Simulation summary

Q: What does HSE06 give for monoclinic AgRhF₄ (C2/c)?
A: The calculated band gap is 3.24 eV.

Q: What does HSE06 give for monoclinic Sr₃Au₂Ge₂ (C2/m)?
A: The calculated band gap is 0.00 eV.

Task: estimate the HSE06 result for cubic ZrFeIrGa (F4̄3m).
Answer: calculated band gap 0.00 eV

Task: estimate the HSE06 result for orthorhombic Rb₂Li₁₄Pd₃O₁₄ (Immm).
Answer: calculated band gap 2.84 eV

Q: What does r2SCAN give for rhombohedral Ce₄Si₃S₁₂ (R3c)?
A: The calculated band gap is 0.84 eV.
Measurements on it find a band gap of 2.38 eV (trigonal).

Task: estimate the HSE06 result for orthorhombic ZrSe (Pnma).
Answer: calculated band gap 0.00 eV

Task: estimate the HSE06 result for orthorhombic Sc₂Zn₃Sn₃ (Pmmm).
Answer: calculated band gap 0.00 eV

Task: estimate the r2SCAN result for YCu3P2 (C2/m).
Answer: calculated band gap 0.00 eV

Q: What does HSE06 give for tetragonal Rb₂CuZnF₆ (I4/mmm)?
A: The calculated band gap is 4.63 eV.

Q: What does HSE06 give for rhombohedral Ca₄Th₃UN₈ (R3̄m)?
A: The calculated band gap is 0.00 eV.

Q: What does HSE06 give for monoclinic Cs₃Yb(SO₄)₃ (Cc)?
A: The calculated band gap is 4.40 eV.

Q: What does r²SCAN+rVV10 give for orthorhombic Ba₂FeUS₅ (Cmc2₁)?
A: The calculated band gap is 0.61 eV.

Q: What does r2SCAN give for Cs2KF4 (I4/mmm)?
A: The calculated band gap is 0.00 eV.

Q: What does HSE06 give for CrZrVO6 (P42nm)?
A: The calculated band gap is 2.05 eV.

Task: estimate the HSE06 result for rhombohedral K₄YU₃S₈ (R3̄m).
Answer: calculated band gap 0.31 eV

Task: estimate the HSE06 result for ZnAlSbTe (R3m).
Answer: calculated band gap 2.05 eV

Q: What does HSE06 give for trigonal WMoSeS₃ (P3m1)?
A: The calculated band gap is 1.06 eV.

Task: estimate the HSE06 result for orthorhombic Am₃CmV₄O₁₆ (C222).
Answer: calculated band gap 3.09 eV

Task: estimate the r²SCAN+rVV10 result for rhombohedral LaYAs₂ (R3̄m).
Answer: calculated band gap 0.00 eV

Q: What does HSE06 give for monoclinic Sc₂Co₂Sn₂C (C2/m)?
A: The calculated band gap is 0.00 eV.

Task: estimate the HSE06 result for monoclinic CuInHfTe₃ (P2₁/m).
Answer: calculated band gap 0.42 eV

Q: What does HSE06 give for C7H7IN2O3 (P-1)?
A: The calculated band gap is 2.35 eV.

Task: estimate the r2SCAN result for trigonal CsKPaF₆ (P3̄1c).
Answer: calculated band gap 1.60 eV

Task: estimate the HSE06 result for triclinic C₁₄H₈Br₆ (P1̄).
Answer: calculated band gap 3.20 eV

Q: What does HSE06 give for tetragonal Rb₂Ba₆Sb₅HO (I4/mcm)?
A: The calculated band gap is 1.47 eV.

Task: estimate the HSE06 result for trigonal WMo₃Te₄Se₄ (P3m1).
Answer: calculated band gap 0.76 eV

Q: What does HSE06 give for A-type diamericium trioxide?
A: The calculated band gap is 2.36 eV.

Q: What does HSE06 give for Bi4In9Ga3S24 (Pm)?
A: The calculated band gap is 2.68 eV.

Task: estimate the HSE06 result for monoclinic Cs₂MgU₂Se₆ (C2/m).
Answer: calculated band gap 2.06 eV

Q: What does r2SCAN give for Ti3CS3 (P21/m)?
A: The calculated band gap is 0.00 eV.

Task: estimate the r2SCAN result for Pd6Cu2Zn (Fmmm).
Answer: calculated band gap 0.00 eV

Q: What does HSE06 give for monoclinic Tl₃Cr₂ZrSe₆ (C2/m)?
A: The calculated band gap is 0.00 eV.